[r2SCAN+rVV10] single CuInP₂S₆-type layer of CuSbP₂S₆, uniform polarization reversal at fixed lattice (remark: not checked against measurements): switching barrier = 176.77 meV per 10-atom cell